DFT results

Crystal; Space group; Method; Remark; Net magnetic moment [μB per atom]
Hf26C; Im-3m, cubic; DFT-r2SCAN; the magnetic order is undecided; 0.0